r²SCAN with semicore states predicts that the 36 In atoms in amorphous InZnO_x (In/Zn = 1/1) (defect-free, quenched sample 5) (remark: such values missed their lab check, which had only other elements; a learned potential made the glass) has a mean size of the quadrupole coupling C_Q of ¹¹⁵In (over all) of 193 MHz, a mean size of the quadrupole coupling C_Q of ¹¹⁵In (over the 16 bonded to 5 O) of 216 MHz and a mean size of the quadrupole coupling C_Q of ¹¹⁵In (over the 19 bonded to 6 O) of 171 MHz.
LAK on r²SCAN geometries predicts that the 60 In atoms in amorphous In-Zn oxide (In:Zn = 5:1) (defect-free, quenched sample 4) (remark: such values missed their lab check, which had only other elements; a learned potential made the glass) has a mean size of the quadrupole coupling C_Q of ¹¹⁵In (over all) of 186 MHz, a mean size of the quadrupole coupling C_Q of ¹¹⁵In (over the 3 bonded to 4 O) of 257 MHz, a mean size of the quadrupole coupling C_Q of ¹¹⁵In (over the 22 bonded to 5 O) of 205 MHz and a mean size of the quadrupole coupling C_Q of ¹¹⁵In (over the 35 bonded to 6 O) of 168 MHz.
r²SCAN with semicore states gives amorphous InGaO_x (In/Ga = 3/1) (defect-free) (remark: such values missed their lab check, which had only other elements; a learned potential made the glass) a mean size of the quadrupole coupling C_Q of ¹¹⁵In (mean over 8 quenched samples) of 221 MHz, a mean size of the quadrupole coupling C_Q of ¹¹⁵In (lowest of 8 quenched samples) of 208 MHz, a mean size of the quadrupole coupling C_Q of ¹¹⁵In (highest of 8 quenched samples) of 236 MHz and a scatter (1σ) of the mean size of the quadrupole coupling C_Q of ¹¹⁵In (over 8 quenched samples) of 11 MHz.